Q: What does r2SCAN give for Pt1 Si1 Sn2 Sr1 (I4mm, no. 107)?
A: The mean Bader charge (Sr) is 1.42 e, the mean Bader charge (Pt) is -1.62 e, the mean Bader charge (Sn) is 0.17 e and the mean Bader charge (Si) is -0.14 e.

Q: What does r2SCAN give for Li5 O5 Ta1 (C2/m, no. 12)?
A: The mean Bader charge (Li) is 0.89 e, the mean Bader charge (Ta) is 3.00 e and the mean Bader charge (O) is -1.49 e.